Calculated properties

r2SCAN0 predicts that LaNa2SbSe4 (No. 10) has a calculated Eg^dir of 2.778 eV.

HSE06+D3 gives C18H12ClN3O3 (No. 2) a calculated Eg^dir of 3.123 eV.

HSE12s gives Cd3Pb3SSe5 (No. 156) a calculated Eg^dir of 1.973 eV.

HSE06 predicts that Ge4SeTe3 (Pm) has a calculated Eg^dir of 0.659 eV.